DFT results

* monoclinic hafnium oxide, Y-Li pair (Y_Hf–Liᵢ), charge +1, spin 1/2, about C1 symmetry, nucleus: Hf with 7 O at 2.03 to 2.23 Å, 2.23 Å from the atom with the most spin: r2SCAN on HSE06 geometries (remark: a lower, rearranged state exists) net spin on the atom (in its Voronoi cell) -0.011 electrons
* 4H-silicon carbide, Ru in an interstitial position (Ruᵢ), 4H polytype, charge +1, spin 1/2, about Cs symmetry, nucleus: Si with 4 C at 1.86 to 1.93 Å and 1 Ru at 2.63 Å, 2.63 Å from the atom with the most spin: r2SCAN on HSE06 geometries net spin on the atom (in its Voronoi cell) 0.008 electrons
* zinc-blende Si₀.₅Ge₀.₅ (F-43m, #216), Co in an interstitial position (Coᵢ), an ordered alloy, charge 0, spin 3/2, about Td symmetry, nucleus: Co with 4 Si at 2.44 to 2.45 Å and 6 Ge at 2.80 to 2.81 Å, part of the defect and with the most spin: DD-PBE0 on HSE06 geometries net spin on the atom (in its Voronoi cell) 1.765 electrons
* hexagonal lanthanum oxide, Si-Sr pair (Si_La–Sr_La), charge +1, spin 1/2, about C1 symmetry, nucleus: La with 7 O at 2.33 to 2.69 Å, 2.61 Å from the atom with the most spin: PBEsol on HSE06 geometries (remark: a lower, rearranged state exists) net spin on the atom (in its Voronoi cell) 0.013 electrons
* rutile SnO2 (P42/mnm), Tc on Sn's site, charge +2, spin 1/2, about D2h symmetry, nucleus: Tc with 6 O at 1.89 to 1.93 Å, part of the defect and with the most spin: PBEsol on HSE06 geometries net spin on the atom (in its Voronoi cell) 0.723 electrons
* Si (silicon), substitutional Bi (Bi_Si), charge 0, spin 1/2, about Td symmetry, nucleus: Si with 4 Si at 2.36 Å, 6.67 Å from the atom with the most spin, mean of 4 alike: PBEsol on HSE06 geometries (remark: the cell is far too small for this state) net spin on the atom (in its Voronoi cell) 0.004 electrons